At the PBEsol level, BaAlGeH (P3m1) shows a formation energy per atom of -0.57 eV/atom.